DFT results

Ge-doped t-Hf0.5Zr0.5O2 (P42/nmc, 6.25% Ge on cation sites), ε_xx = ε_yy = +1% referred to the polar phase's (001) plane, this phase's own lowest-energy orientation, one SQS realization, Hf15Zr15Ge2O64 by r2SCAN+rVV10 (remark: not checked against measurements; the tetragonal cell is distorted, and is tetragonal only on average) -> ε_∞ (mean) 4.79